At the LDA level, Ag1 Pt1 (P4/mmm) (remark: doubtful) shows a DOS near E_F (about ±0.4 eV) of 0.656 states/eV per atom.
According to LDA, C1 Hf2 O1 (R-3m) has a DOS near E_F (about ±0.4 eV) of 0.267 states/eV per atom.
At the LDA level, a neutral Mo vacancy (V_Mo) in Mo1 S4 Ta1 (P-6m2) (24-atom cell) shows a DOS near E_F (about ±0.4 eV) of 0.694 states/eV per atom.
At the AM05 level, ordered Ta₀.₅Nb₀.₅WSi₄ (P-1) shows a DOS near E_F (about ±0.4 eV) of 0.250 states/eV per atom.
At the GGA-PBE level, Ag-site Li (Li_Ag) in Ag1 Cr2 Te4 (I4₁/amd) (1 in 4) shows a DOS near E_F (about ±0.4 eV) of 0.319 states/eV per atom, a spin polarisation of the electronic states near the Fermi level of 34.44 %, a net spin magnetic moment per cell of 22.09 μB and a max. atomic spin moment m_s of 3.425 μB.
According to r²SCAN, Hf-site W (W_Hf) in Hf1 N3 Zr2 (I4/mmm) (1 in 5) has a DOS near E_F (about ±0.4 eV) of 0.316 states/eV per atom.
At the PBE+D3(BJ) level, a neutral S vacancy (V_S) (site 1 of 8) in Mo2 Nb1 S8 W1 (P1) (24-atom cell) (remark: doubtful: it relaxed to a cell whose proportions differ from the given one's by over 8%) shows a DOS near E_F (about ±0.4 eV) of 0.295 states/eV per atom.
According to GGA-PBEsol, As1 Ga1 Sc2 Ta2 (F222) has a DOS near E_F (about ±0.4 eV) of 0.476 states/eV per atom.
At the r²SCAN level, W-site Cr (Cr_W) in Mo2 W1 (P-3m1) (16.7% Cr) shows a DOS near E_F (about ±0.4 eV) of 0.547 states/eV per atom.
According to r²SCAN, Ti substituting for Hf in HfZrN2 (P-3m1) (1 in 8) has a DOS near E_F (about ±0.4 eV) of 0.254 states/eV per atom.
At the r²SCAN level, a neutral O vacancy (V_O) (site 2 of 4) in Li1 Ni1 O7 P2 (C2) (33-atom cell) shows a DOS near E_F (about ±0.4 eV) of 0.166 states/eV per atom, a spin polarisation of the electronic states near the Fermi level of -32.39 %, a net spin magnetic moment per cell of 5 μB and a max. atomic spin moment m_s of 1.681 μB.
At the MS2 level, Sn-site Ge (Ge_Sn) in Zr₂CSn MAX phase (25% Ge) shows a DOS near E_F (about ±0.4 eV) of 0.366 states/eV per atom.